DFT results

amorphous HfO2 with 6.7 OH per 100 Å² of surface, reaction [C3H7O]* + HfCp(NMe2)3 → NMe2* + [C3H7O]Hf(C5H5)(NMe2)2 (HfCp(NMe2)3 = (cyclopentadienyl)tris(dimethylamido)hafnium) at a full inhibitor layer of isopropanol (bound by iPrOH + OH* → C3H7O* + H2O; 5.0 per nm²), supercell area 1.19 nm², p_gas = 10 Pa
functional: transition-state theory on HSE06-D3(BJ)//r2SCAN+rVV10
remark: not checked against measurements; from a constrained structure, not a true saddle; one patch of a glass that a learned potential made; the final products' energy is unknown; with estimated vibrations
log10 of the net rate per site in s⁻¹, ignoring competing reactions (150 °C): -59.2
log10 of the net rate per site in s⁻¹, ignoring competing reactions (250 °C): -49.2
log10 of the net rate per site in s⁻¹, ignoring competing reactions (350 °C): -42.5